First-principles data

[r2SCAN] NiPbH6 in R-3m: calculated smallest valence-to-conduction band gap at the same k-point = 2.702 eV
[r2SCAN] Ta₂TiSi₂C₅ in P3m1, external pressure of 5 GPa: V/N = 12.1 Å^3/atom
[rVV10] C₁₈H₁₂Br₄ in P1̄, ε_biax = +2.4% in the (001) plane (remark: doubtful): m_h* (harmonic average over directions) = 0.583 m_0
[EAM (force field)] Fe₅CoPt₄ in Cmmm: isotropic shear modulus μ (Hill approximation) = 50.15 GPa, Hill-averaged Young's modulus = 138.4 GPa, Poisson's ratio (Hill) = 0.380, longitudinal sound speed in the polycrystalline material = 4.172 km/s, v_t (polycrystal) = 1.834 km/s, Debye temperature from elastic constants = 265.9 K